With r2SCAN meta-GGA, we obtain for TiNb4CN4 (space group C2/m) (+3% axial strain in the [100] direction) a longest N bond length in the first coordination shell of 2.279 Å and a mean strain normal to the load axis of -0.941 %.

With r2SCAN meta-GGA, we obtain for Nb3W3C2N4 (space group Cm) ((001) plane strained biaxially by +1.5%) a longest N bond length in the first coordination shell of 2.280 Å and a strain along the (001) plane normal of -0.921 %.